DFT results

compound & symmetry & case & theory & remark & eigenvalue of the ¹³⁹La hyperfine interaction tensor with the smallest absolute value [MHz] & middle eigenvalue of the ¹³⁹La hyperfine interaction tensor (ordered by absolute value) [MHz] & eigenvalue of the ¹³⁹La hyperfine interaction tensor with the largest absolute value [MHz] \\
\hline
hexagonal lanthanum(III) oxide & P-3m1, trigonal & zirconium-vacancy pair (ZrLa–VO), charge -2, spin 3/2, on the O site with 4 La at a mean 2.39 Å, about C3v symmetry, nucleus: La with 7 O at 2.36 to 2.79 Å, 3.7 Å from the atom with the most spin & HSE06 hybrid DFT & hardly checked against measurements for such a metal; the orbital term is left out, and may be large; the isotropic part lacks core polarization & 50.6 & 50.6 & 70.5 \\